According to HSE06+D3, Si₃As₂I₃ [P312] has a magnetic moment of 0.0 μ_B/atom.

According to r²SCAN, Mn₂NiGe₂ [P6̄m2] has a magnetic moment of 0.0 μ_B/atom.

At the r²SCAN+rVV10 level, Pb₃Sn [Pm3̄m] shows a magnetic moment of 0.0 μ_B/atom.

According to r²SCAN, Cu2Al [P-62m] has a magnetic moment of 0.0 μ_B/atom.

According to r²SCAN, RbBF4 [F-43m] has a magnetic moment of 0.0 μ_B/atom.

At the r²SCAN+rVV10 level, cubic perovskite LiSrH₃ shows a magnetic moment of 0.0 μ_B/atom.

At the r²SCAN level, LuAlI₄ [P2/c] shows a magnetic moment of 0.0 μ_B/atom.

At the r²SCAN level, Rh2PbSi [Pmmn] shows a magnetic moment of 0.0 μ_B/atom.

At the r²SCAN level, Rh₆AgGe₃As [P6̄m2] shows a magnetic moment of 0.0 μ_B/atom.

At the r²SCAN level, TmMgPt [P-62m] (remark: 4f moments left out) shows a magnetic moment of 0.0 μ_B/atom.

At the r²SCAN+rVV10 level, ordered ZnTe₀.₂Se₀.₈ [R3m] shows a magnetic moment of 0.0 μ_B/atom.

At the PBE level, Y₂Ir₂I [P6̄m2] shows a magnetic moment of 0.0 μ_B/atom.

According to PBEsol, TaRhSb [Pnma] has a magnetic moment of 0.0 μ_B/atom.

At the r²SCAN level, LiBe₃AlO₅ [P3m1] shows a magnetic moment of 0.0 μ_B/atom.

At the PBE level, PdIn [Pm3̄m] shows a magnetic moment of 0.0 μ_B/atom.

According to PBEsol, PbGe(BO₃)₂ [R3̄] has a magnetic moment of 0.0 μ_B/atom.

According to r²SCAN, CaZrN2 [R-3m] has a magnetic moment of 0.0 μ_B/atom.

At the r²SCAN+rVV10 level, Ti₂In₂N [P3̄m1] shows a magnetic moment of 0.0 μ_B/atom.

According to r²SCAN, Sm₆Cu₁₆Al₇ [Cm] (remark: 4f moments left out) has a magnetic moment of 0.0 μ_B/atom.

According to r²SCAN+D4, CdCl₂ [P4₂/nmc] has a magnetic moment of 0.0 μ_B/atom.

At the HSE06+D3 level, Zr₂N₂ClF [P3̄m1] shows a magnetic moment of 0.0 μ_B/atom.

According to r²SCAN, V4ZnGe2Si [I4/mcm] has a magnetic moment of 0.0 μ_B/atom.

At the r²SCAN level, PdS₂ [Pnnm] shows a magnetic moment of 0.0 μ_B/atom.

According to r²SCAN+rVV10, Cs₂Ag₃Te₂F [C2/m] has a magnetic moment of 0.0 μ_B/atom.

At the PBE level, LaNiAs [P-6m2] shows a magnetic moment of 0.0 μ_B/atom.

At the r²SCAN level, YCo₂Al₂C [P4/mmm] (remark: the magnetic order is undecided) shows a magnetic moment of 0.3 μ_B/atom.

According to PBE, ZrTe3 [P21/m] has a magnetic moment of 0.0 μ_B/atom.

According to r²SCAN, AlO(OH) [Cmc21] has a magnetic moment of 0.0 μ_B/atom.

According to r²SCAN, β-Li3TaO4 [C2/c] has a magnetic moment of 0.0 μ_B/atom.

At the r²SCAN+rVV10 level, LaHSe [P6₃/mmc] shows a magnetic moment of 0.0 μ_B/atom.

At the r²SCAN level, CaPtH₄ [C2/c] shows a magnetic moment of 0.0 μ_B/atom.

At the r²SCAN level, InGaS3 [P-1] shows a magnetic moment of 0.0 μ_B/atom.